Computed values

Calculations on CdCl8Na3Tl3 in R-3m, no. 166 with r²SCAN yield a r²SCAN energy gap without spin-orbit interaction of 3.31 eV.

Calculations on In2O18Se6Sr3 in R-3c, no. 167 with r²SCAN yield a r²SCAN energy gap without spin-orbit interaction of 4.35 eV.

Calculations on Ce3GeO8 in I-42m, no. 121 with r²SCAN yield a r²SCAN energy gap without spin-orbit interaction of 2.03 eV.

With r²SCAN, we obtain for Cs3Li2GaMo4O16 in I-42d a r²SCAN energy gap without spin-orbit interaction of 4.64 eV.

Calculations on InAl4Sb5 in Imm2 with r²SCAN yield a r²SCAN energy gap without spin-orbit interaction of 1.32 eV.

Calculations on GeRb in I41/acd, no. 142 with r²SCAN yield a r²SCAN energy gap without spin-orbit interaction of 1.31 eV.

With r²SCAN, we obtain for Ba2InLaS5 in Cmc21, no. 36 a r²SCAN energy gap without spin-orbit interaction of 2.00 eV.

As measured, In2S3 (I41/amd) has a band gap of 2.1 eV. Calculations on In2S3 in Cmc21, no. 36 with r²SCAN yield a r²SCAN energy gap without spin-orbit interaction of 1.75 eV.

Calculations on Hg5O4Cl2 in Ibam with r²SCAN yield a r²SCAN energy gap without spin-orbit interaction of 0.59 eV.

Calculations on AuF8K5 in I-4, no. 82 with r²SCAN yield a r²SCAN energy gap without spin-orbit interaction of 2.19 eV.

Calculations on Br4GaIn in P2/c, no. 13 with r²SCAN yield a r²SCAN energy gap without spin-orbit interaction of 2.98 eV.

Calculations on Li4Sn3S8 in R-3m with r²SCAN yield a r²SCAN energy gap without spin-orbit interaction of 1.29 eV.

With r²SCAN, we obtain for weberite-type Ag2F7InMg a r²SCAN energy gap without spin-orbit interaction of 1.87 eV.

Calculations on moëloite (Pb6S17Sb6) with r²SCAN yield a r²SCAN energy gap without spin-orbit interaction of 1.17 eV.

With r²SCAN, we obtain for Na2SbBr5 in C2 a r²SCAN energy gap without spin-orbit interaction of 1.59 eV.

Calculations on Ag4P3Se4 in P-1, no. 2 with r²SCAN yield a r²SCAN energy gap without spin-orbit interaction of 1.40 eV.

Calculations on Ag6NbTaTe8 in P-4m2, no. 115 with r²SCAN yield a r²SCAN energy gap without spin-orbit interaction of 1.24 eV.

With r²SCAN, we obtain for C13H14N2O2 in P-1 a r²SCAN energy gap without spin-orbit interaction of 3.59 eV.

Calculations on C7H6O2 in P21/c, no. 14 with r²SCAN yield a r²SCAN energy gap without spin-orbit interaction of 3.07 eV.

Calculations on C5H6N6 in P2/c, no. 13 with r²SCAN yield a r²SCAN energy gap without spin-orbit interaction of 5.02 eV.

With r²SCAN, we obtain for O3Rb3SV in P21/m, no. 11 a r²SCAN energy gap without spin-orbit interaction of 3.46 eV.

Calculations on C15H17N3O4 in P-1, no. 2 with r²SCAN yield a r²SCAN energy gap without spin-orbit interaction of 2.71 eV.

Calculations on C12H14BiBr5N2 in P21, no. 4 with r²SCAN yield a r²SCAN energy gap without spin-orbit interaction of 1.73 eV.

Calculations on GeO8P2Pb in C2/c, no. 15 with r²SCAN yield a r²SCAN energy gap without spin-orbit interaction of 4.89 eV.